Calculated properties

TiMnSb [P4/nmm], (100) surface, 6.1 Å film by DFT (PBEsol) (remark: doubtful) => net magnetization 0.33 μB per atom
ordered Hf$_{0.5}$Zr$_{0.5}$N [Pmmn, no. 59] by PET-OMat-S (machine-learned potential) => E$_f$ -1.82 eV/atom
Sc3Zr2Co2 [C2/m], (001) surface, 7.4 Å film by DFT (PBEsol) => work function φ 2.72 eV
Ba2InO3Br [P4/nmm], neutral O vacancy (next to 1 In), 28-atom cell, from the pure elements by DFT (r2SCAN) => ΔE$_f$ 4.59 eV